Calculated properties

BeCdSe2 [Cm]
functional: r2SCAN
unit cell dimension a: 13.07 Å
cell parameter along the b axis: 3.915 Å
length of lattice vector c: 7.058 Å
density ρ: 5.198 g/cm^3
mean NN distance: 2.342 Å
β (conventional cell): 98.60 °

orthorhombic V3Zn [Cmmm, No. 65]
functional: SCAN
remark: doubtful: it includes the strain energy of another functional's geometry
formation enthalpy: -0.05 eV per atom